Computed values

Compound, Case, Method, Remark, Areal density of contacts from the film's Zr to the electrode's Ru [per nm²], Shortest length of contacts from the film's Zr to the electrode's Ru [Å], Mean length of contacts from the film's Zr to the electrode's Ru [Å], Areal density of contacts from the film's Hf to the electrode's Ru [per nm²], Shortest length of contacts from the film's Hf to the electrode's Ru [Å], Mean length of contacts from the film's Hf to the electrode's Ru [Å]
a shorted capacitor of polar (Pca21) Hf0.5Zr0.5O2 (001) between RuAl(110) electrodes, "6 cation planes thick, ordered alloy, CsCl-type RuAl strained to fit the film, abrupt single-domain model, polarization counted from cubic fluorite, at the interface that the polarization points toward", r²SCAN+rVV10, not checked against measurements; the film reconstructed here, 7.6, 2.48, 3.02, 7.6, 2.59, 3.10